Computed values

ordered Sc<sub>0.5</sub>In<sub>0.5</sub>N [R-3m]
functional: PBEsol
elastic constant C<sub>13</sub>: 102.3 GPa
elastic constant C<sub>33</sub>: 358.9 GPa
elastic constant C<sub>44</sub>: 86.13 GPa